trigonal Ga₆As₅Sb in No. 156, neutral As vacancy (site 2 of 5), supercell of 36 atoms; DFT (r2SCAN) (remark: doubtful); total spin magnetic moment of the cell 0.500 Bohr magnetons; largest on-site spin moment 0.064 Bohr magnetons
cubic KBaSb in No. 216, Te on the Sb site, 1 out of 8; SCAN+rVV10 (remark: doubtful: the moment doesn't fit the electron count, so bands are partly filled on this k-mesh); total spin magnetic moment of the cell 0.720 Bohr magnetons; largest on-site spin moment 0.007 Bohr magnetons
trigonal Zn₃S₂Se in No. 157, Sb on the Zn site (next to 4 S), 5.56% Sb substitution; DFT (r2SCAN); total spin magnetic moment of the cell 1 Bohr magnetons; largest on-site spin moment 0.309 Bohr magnetons
tetragonal MgVO₂ in No. 141, Na on the Mg site, 1 out of 8; DFT (PBEsol) (remark: doubtful); total spin magnetic moment of the cell 0.001 Bohr magnetons; largest on-site spin moment 1.984 Bohr magnetons